Computed values

- K11Bi5O12 (space group Cm): r²SCAN+rVV10 E_form -1.47 eV per atom
- Ca₂PbGe₃O₉ (space group No. 2), no spin: DFT (r2SCAN) computed E_g 4.36 eV
- AgNiCoO₄ (space group No. 57): DFT (r2SCAN) magnetic moment 0.00 μ_B/atom
- InP₄N₆ (space group No. 12): DFT (r2SCAN) theoretical density 3.08 g/cm3, decomposition energy ΔE_d (compound minus competing phases) 100 meV per atom, cohesive energy E_c 4.43 eV per atom
- Zn₂AuAlTe₄ (space group No. 121), temperature: 300: DFT (r2SCAN) lattice contribution to the c-axis thermal conductivity at 300 K from Boltzmann transport theory at the r2SCAN level 1.14 W/mK
- ordered Mg₀.₂Cd₀.₈S (space group No. 82): a fit to the RPA's screening (on r²SCAN's bands) inverse screening length 1.22 Å⁻¹
- YNb₃O₆ (space group No. 189): hybrid DFT (HSE06) computed smallest direct gap 2.24 eV, computed band-gap energy (incl. SOC) 1.88 eV
- LiRu₂Si (space group No. 225), spin-orbit: if heavy: DFT (r2SCAN) Allen-Dynes logarithmic average frequency ω_ln (r2SCAN, any SOC correction included) 15.5 meV, clean-limit λ_L (r2SCAN, SOC-corrected where applicable) 30 nm, clean-limit coherence length (r2SCAN, with any SOC correction) 80 nm, spread of the SC gap Δ(k) over the FS (r2SCAN, incl. any SOC correction) 46 %, λ_ep⟨(ħω)²⟩ in r²SCAN, including any correction for spin–orbit coupling 299 meV²